Crystal; Space group; Functional; Result
orthorhombic FeRhIr4; Pmmm; r2SCAN; site-resolved magnetic moment (Fe) 3.04 μB
monoclinic Cd(NH3)2Br2; C2/m; r2SCAN+rVV10 shifted to the HSE06 gap; "index of refraction at 589 nm along a principal axis tilted 12° from a 1.75; nb(589 nm) 1.81; RI at 589 nm (12° from the c axis) 1.83"